compound & system & method & r(F-H) at the TS, bond broken [angstrom] & lower bound on the barrier's imaginary frequency along the reaction coordinate at the transition state [cm^-1] \\
\hline
GaP (110) surface, no adsorbates & etch step HF(g) → F (on 1 Ga) + H (on 1 P) (HF splitting its H-F bond, starting over Ga and P), surface area of 1.25 nm² per cell & r²SCAN+rVV10 & 1.25 & 846 \\